Simulation summary

| crystal | symmetry | theory | unscreened Drude ħω_p [eV] | lowest unscreened intraband plasma energy over electric-field directions [eV] | position of the lowest plasmon resonance [eV] | plasmonic quality factor −ε_1/ε_2 at 633 nm | solar absorptance of an opaque sample [%] | visible light transmission (VLT) through a 10 nm film [%] |
|---|---|---|---|---|---|---|---|---|
| Au3Ge2Sb2 | C2/m | r2SCAN | 5.95 | 4.16 | 12.22 | 0.56 | 29 | 19 |